Simulation summary

r2SCAN run on orthorhombic platinum monogermanide finished: pressure derivative of the highest mode frequency = 1.9 cm-1/GPa, −d ln ω_max/d ln V = 1.23, lowest Grüneisen parameter among modes from 50 cm-1 upward = 1.23, incompressibility = 160 GPa
r2SCAN run on WNi4 in I4/m finished: pressure derivative of the highest mode frequency = 2.1 cm-1/GPa, −d ln ω_max/d ln V = 2.05, lowest Grüneisen parameter among modes from 50 cm-1 upward = 1.63, incompressibility = 262 GPa